First-principles data

We ran r2SCANh on zinc-blende AlP and found that its calculated band gap is 2.4 eV. Experiment gives AlP (F-43m) a band gap of 2.45 eV (zincblende, 298 K, indirect).

When ZnHg3SeTe3 in #160 is calculated with LDA, the energy of formation is -0.2 eV/atom.

When Y2Ru2Zn in #71 is calculated with HSE06, the lowest optical phonon at the zone centre (negative if imaginary) is 110.2 cm⁻¹.

When CdZnSn2As4 in #82 is calculated with MACE-MPA-0 (machine-learned potential), the energy of formation is -0.2 eV/atom.

We ran HISS on CaGeN in #129 (+2% uniaxial deformation along [001]) and found that its calculated band gap is 0.0 eV.

When AgNiAu3Sn in #160 is calculated with PBEsol (remark: doubtful: the cell and its end members may not have kept one structure), the energy of mixing from AgNi4Sn and AgAu4Sn in the F-43m structure is 21.27 meV/atom.

When Tl2CdGeS4 in I-42m is calculated with PBEsol, the bulk modulus is 33 GPa.

We ran HSE06 on CuAlSnSe4 in #82 (ε_biax = +2% in the (001) plane) and found that its lattice constant a is 5.774 Å, its lattice constant c is 10.89 Å, its density is 4.802 g/cm³, its mean distance to the nearest neighbour is 2.442 Å, its shortest distance from Al to its first shell of neighbours is 2.412 Å and its longest distance from Al to its first shell of neighbours is 2.412 Å.